PBEsol on HSE06 geometries predicts that a complex of a gallium dopant on an aluminum site and a nitrogen-site vacancy in AlN (charge +2, spin 1/2, about Cs symmetry, nucleus: Al with 3 N at 1.83 to 1.84 Å, 3.39 Å from the atom with the most spin, mean of 2 alike) (remark: the isotropic part lacks core polarization) has an isotropic ²⁷Al hyperfine coupling a of 50.9 MHz and an axial ²⁷Al hyperfine coupling b (A∥ = a + 2b) of 10.6 MHz.